Formula & Symmetry & Method & Remark & Result \\
\hline
tetragonal CuF$_{6}$NiZn & No. 102 & r²SCAN+U & elastically unstable & elastic constant C$_{11}$ 114 GPa; elastic constant C$_{12}$ 94.1 GPa; elastic constant C$_{13}$ 103 GPa; elastic constant C$_{33}$ 199 GPa; elastic constant C$_{44}$ -36.9 GPa; elastic constant C$_{66}$ 95.2 GPa \\
monoclinic La$_{4}$PSe$_{2}$Te & No. 10 & r²SCAN+rVV10 & - & elastic constant C$_{46}$ 25.8 GPa \\